When Mn2BaAs2O (#123) is calculated with HSE, the theoretical band gap Eg is 0.00 eV.
We ran r²SCAN on Ir5Co (#123) and found that its theoretical band gap Eg is 0.00 eV.
We ran HSE06+D3(BJ) on SbNTe (#14) (+3% (001) biaxial strain, out-of-plane dimension fixed) (remark: doubtful: the cell isn't fully relaxed) and found that its theoretical band gap Eg is 1.27 eV.
We ran HISS on Cu2YSi2 (#139) and found that its theoretical band gap Eg is 0.00 eV.
We ran HSE on Ir2MnTa (#119) (remark: not the ground state) and found that its theoretical band gap Eg is 0.00 eV.
When MoV4 (#166) (pressurized to 12 GPa) is calculated with HSE, the theoretical band gap Eg is 0.00 eV.
When HfAl2O5 (#63) is calculated with LDA, the theoretical band gap Eg is 5.00 eV.
We ran HISS on L12 Pt3V and found that its theoretical band gap Eg is 0.00 eV.
We ran r²SCAN on CuCo2Ti2 (#71) (lattice parameters set to Ti2Co2Al values) and found that its theoretical band gap Eg is 0.00 eV.
When Ni2W (#71) is calculated with LAK, the theoretical band gap Eg is 0.00 eV.
We ran r2SCAN+rVV10 on ScPtCo4 (F-43m) and found that its theoretical band gap Eg is 0.00 eV.
We ran vdW-DF2 on Al3CuAgNiZr3 (#174) and found that its theoretical band gap Eg is 0.00 eV.
We ran OFR2 on PtCaF (#166) and found that its theoretical band gap Eg is 0.00 eV.
When Zr3N2 (#167) is calculated with HSE12, the theoretical band gap Eg is 0.00 eV.
We ran HSE on GaCoSc2 (#123) and found that its theoretical band gap Eg is 0.00 eV.
When mercuric selenide (HgSe) (#62) (-2.25% (100) biaxial strain, out-of-plane dimension fixed) is calculated with HSE06+D3(BJ), the theoretical band gap Eg is 0.77 eV. As measured, unstrained HgSe (F-43m) has a band gap of 0.0 eV (zero-gap material).